Simulation summary

PBEsol predicts that IrRu<sub>3</sub> (space group Pmm2, no. 25) (lattice parameters set to Ru<sub>3</sub>Ni values) has a bulk resistivity at room temperature of 5.2 micro-ohm cm.
r2SCAN predicts that SnSrN<sub>2</sub> (space group I-42d, no. 122) has a V/N of 17.1 Å³/atom.
SevenNet-0 (machine-learned potential) gives MoNbVP<sub>3</sub> (space group R3, no. 146) a minimum optical phonon frequency ω<sub>min</sub> at the Γ point (imaginary modes negative) of 109.1 cm^-1.
PBEsol predicts that In<sub>2</sub>SrP<sub>2</sub> (space group R-3m, no. 166) has a minimum optical phonon frequency ω<sub>min</sub> at the Γ point (imaginary modes negative) of 61.59 cm^-1.
optPBE-vdW gives Sc2ZnCdSn2 (space group Amm2) a density of electronic states g(E) within roughly 0.4 eV on either side of the Fermi level of 0.494 states/eV per atom.
PBEsol gives W<sub>3</sub>Ta<sub>3</sub>N<sub>4</sub> (space group P4mm, no. 99) a formation energy from the elements of -0.79 eV/atom.
HSE06 predicts that Mo<sub>2</sub>YLaN<sub>6</sub> (space group Pm, no. 6) (under uniaxial strain of +2.4% in the [001] direction) has a computed bandgap energy of 2.18 eV.
r2SCAN gives Bi<sub>2</sub>AgAu<sub>3</sub> (space group I4/mmm, no. 139) a theoretical density of 12.88 g/cc, an average distance from each atom to its closest neighbor of 2.794 Å, a lattice parameter along the a axis of 4.099 Å, a lattice parameter c of 17.15 Å and an average nearest-neighbor distance at the 6-coordinate Ag site of 2.867 Å.
r2SCAN predicts that MnP-type NiGe has a largest Ni–ligand distance in the first coordination shell of 2.838 Å.
r2SCAN predicts that Sn<sub>2</sub>Pb<sub>3</sub>MgS<sub>6</sub> (space group P3m1, no. 156) has a formation energy from the elements of -0.73 eV/atom.
PBEsol predicts that Ga<sub>3</sub>Ru<sub>2</sub> (space group I4/mmm, no. 139) (lattice parameters set to Ru<sub>2</sub>Al<sub>3</sub> values) has a bulk resistivity at room temperature of 21.5 micro-ohm cm.
r2SCAN gives Zn<sub>3</sub>CdSe<sub>4</sub> (space group P3m1, no. 156) (remark: without LO-TO splitting) a top zone-centre optical mode of 235 cm^-1.